We ran r2SCAN on V12FeSi3 (Pmmm) and found that its logarithmic volume derivative of the magnetic moment is 8.68 and its modulus of hydrostatic compression is 197 GPa.

We ran r2SCAN on Y2Co3Si5 (C2/c) and found that its logarithmic volume derivative of the magnetic moment is 4.16 and its modulus of hydrostatic compression is 147 GPa.

When ordered Ba₁.₅Sr₃.₅Ga₂ (C2/m) is calculated with r2SCAN, the logarithmic volume derivative of the magnetic moment is 1.19 and the modulus of hydrostatic compression is 18.0 GPa.

We ran r2SCAN on Zn₅Fe (Cmmm) and found that its logarithmic volume derivative of the magnetic moment is 0.94 and its modulus of hydrostatic compression is 109 GPa.